Computed values

rVV10 gives Pb-site Sn in MgPbBr4 (P2/m) (1-in-4 replacement) an energy of substitution of 0.33 eV.